DFT results

At the r2SCAN meta-GGA level, Mg₂Y₃Ga [No. 164] shows a volume of 25.6 Å³/atom.
According to r2SCAN0, Li₂Ta₂SeTe₃ [No. 156] (at 4 gigapascals) has a volume of 19.9 Å³/atom.